CsInTe2 (I4/mcm); HSE06; calculated band gap Eg 2.00 eV; vs lab value: band gap = 2.16 eV
B2 Np1 O6 (C2); HSE06; calculated band gap Eg 3.65 eV